Calculated properties

Compound; System; Method; Remark; Ground-state Bader charge of Co [e]; Co Bader charge (core-hole state, incl. hole charge) [e]; Co local magnetic moment (spin part, ground state) [μB]; m_spin at the Co site (core hole present) [μB]; Range (max − min) of Co 2p3/2 shifts over like atoms in the initial-state approximation [eV]
bare Co(0001) surface; "surface Co atom (bonded to 9 Co, and to Cl of the adsorbate; 0.1 Å above the adsorbate-free surface's top heavy atom; one of 6 alike) beside the adsorbed product of the step TiCl3* → TiCl2* + Cl* (earlier: TiCl4 dissociates at its bond to Cl), at a coverage of 1.19/nm²"; r2SCAN on r2SCAN+rVV10 geometries; the product may have lower forms; 0.13; 0.00; 1.86; 0.51; 0.05